Calculated properties

r2SCAN ΔSCF on r2SCAN+rVV10 geometries predicts that a surface F atom (bonded to 2 Al; level with the surface's top heavy atom; one of 21 alike) of fluorinated α-Al2O3(0001) surface with 15.3 bridging F atoms per nm² (remark: its lab check passed, but had no case like this) has a F 1s ionization potential (IP, relative to vacuum, aligned to one experimental line) of 693.02 eV.
hybrid DFT (HSE06) gives an O vacancy with added N near the interface of amorphous SiO2 on amorphous InGaZnO4 (model 2) (1.2 Å into the amorphous InGaZnO4 from interface 1) (remark: one site in one model; this method missed its lab check) a Fermi-contact term A_iso for N-14, atom of highest spin density, q = 0 of 32.1 MHz.
r2SCAN+rVV10//rev-vdW-DF2 predicts that the surface reaction CH2C(C)CH2O* + O* ⟶ CH2C(C)CHO* + OH* on the Ru(10-15) slab (remark: not checked against measurements) has a reaction energy relative to isolated adsorbed species, without coadsorbate interactions of 0.05 eV.
RPBE gives In (I4/mmm) (body-centred tetragonal structure, in tension along [001], other stresses relaxed) (remark: in r2SCAN the structure is unstable, or nearly so, even before it's strained) a true stress at 15% tensile strain of 1.40 GPa, a true stress at 17.5% tensile strain of 1.77 GPa, a true stress at 20% tensile strain of 2.11 GPa, a true stress at 22.5% tensile strain of 2.42 GPa, a true stress at 25% tensile strain of 2.68 GPa and a true stress at 27.5% tensile strain of 2.91 GPa.